DFT results

TM predicts that trigonal HfSn₂S₄Se₂ (P-3m1) has a calculated VBM–CBM gap of 1.0 eV.